Q: What does PBEsol give for the (110) face of Pd2TiSc [P4/mmm] (slab thickness = 6.7 Å)?
A: The work function is 3.8 eV.

Q: What does PBEsol give for a thin film exposing the (100) face of Th2NSbO (around 10 angstroms thick, outermost thorium swapped out for cerium)?
A: The net magnetic moment is 0.1 μB/atom.

Task: estimate the BEEF-vdW result for a neutral v_Mn center (next to 12 Mn) in FeMn7 [Fm-3m] (32-atom supercell, Fe-rich conditions) (remark: doubtful: it includes the strain energy of another functional's geometry).
Answer: formation energy 1.9 eV

Task: estimate the r2SCAN+rVV10 result for a freestanding sheet of Nb2Sn2PtS10 [Cm] (2-layer slab).
Answer: cleavage energy 0.3 J/m2

Q: What does HSE06 give for a Si_O center (site 3 of 4) in Sr2GeO4 (strontium orthogermanate) [P21/c] (1/16 substitution)?
A: The substitution energy is 6.8 eV.

Task: estimate the HSE06 result for the (110) face of InFe2Hf3 [P4/mmm] (slab thickness = 12.9 Å).
Answer: density of states within about 0.2 eV of the Fermi level 0.556 states/eV per atom

Q: What does r2SCAN give for the (100) face of CoLaBC [P4/nmm] (slab thickness = 9.3 Å)?
A: The calculated band gap is 0.0 eV.

Q: What does HSE06 give for the (010) face of SnPb4S4Se [Imm2] (slab thickness = 11.8 Å)?
A: The calculated smallest direct gap is 1.710 eV.

Task: estimate the HSE06 result for the (110) face of Al3Ni3PtCo [P4mm] (slab thickness = 6.0 Å) (remark: doubtful: it includes the strain energy of another functional's geometry).
Answer: surface energy 2.0 J/m2

Task: estimate the LDA result for a neutral v_Cu center in pyrite-type copper disulfide (supercell of 24 atoms) (remark: doubtful: the average over energy may be far from the value at the Fermi level itself, and can even change the other way).
Answer: density of states within about 0.4 eV of the Fermi level 0.490 states/eV per atom

Q: What does r2SCAN give for FeAu2Ag6 [P-1]?
A: The net magnetic moment is 0.4 μB/atom.

Task: estimate the PET-OMAD-S (machine-learned potential) result for a W_Sc center in ScHCl [R-3m] (1/8 substitution) (remark: doubtful: it includes the strain energy of another functional's geometry).
Answer: substitution energy 5.0 eV